Calculated properties

HSE06 gives BaGaSi (No. 47) a volume per atom of 26.7 A^3/atom. r2SCAN predicts that HgHfF6 (No. 148) (remark: doubtful: it relaxed to a cell whose proportions differ from the given one's by over 8%; without LO-TO splitting) has a highest optical phonon frequency at Γ of 618 cm⁻¹.